Computed values

r2SCAN gives the oxygen–nitrogen-vacancy complex in the vicinity of the Si(001)–Si₃N₄ interface (0.3 angstroms inside the Si₃N₄ (amorphous) from interface 1) (remark: one site in one model; the defect moves or rebonds away from this site; includes a wider rearrangement of the stack; its depth differs with its charge; not checked against measurements) a binding energy relative to an isolated O atom with the Fermi level at Si midgap (positive = bound) of 10.10 eV and an Eb vs. free O atom (EF = EC of Si, positive if bound) of 9.35 eV.
optB88-vdW on rev-vdW-DF2 geometries predicts that an ordered monolayer of the alcohol C10H5F17O (R-OH → RO* + H*, R = 1H,1H,2H,2H-perfluorodecyl, H* on a surface anion) on bare rutile TiO2(110) (3.49 molecules per nm², 2 per cell) (remark: not checked against measurements; sensitive to the slab's thickness; protons moved, so the layer isn't quite the equation's product) has an average reaction energy per adsorbate (uncoated surface and gas as reference, negative = favourable) of -2.42 eV.
r2SCAN+rVV10 gives layered hexagonal GaN co-doped with 12.5 cat% Mg and 4.17 cat% W, held flat (relaxed lattice parameters and positions (zero stress), one Ga₄₀Mg₆W₂N₄₈ SQS, no configurational averaging) (remark: not checked against measurements) an energy difference from the wurtzite phase, E − E_wurtzite of 333.7 meV per formula unit.
ωB97X-D3(BJ) gives the transition state of the gas-phase ligand exchange SnH3Cl + AlH3 → SnH4 + AlH2Cl (singlet path) an Al-Cl distance (forming bond) of 2.28 angstrom and a Mayer bond order between the bond-forming Al and Cl atoms of 0.65.